At the r²SCAN+rVV10 level, the Co monomer on Al(111) with a quarter of the first-layer atoms replaced by Ga (remark: functionals disagree on its spin; the added element's arrangement is assumed) shows a shortest distance to an Ga atom at the transition state of the lowest-barrier hop of 2.35 Å, a vertical distance above the clean surface's outermost atom at the saddle of the minimum-barrier hop of 1.55 Å and an abs(μ_spin) on the adatom (Hirshfeld, easiest-hop saddle) of 1.97 Bohr magnetons.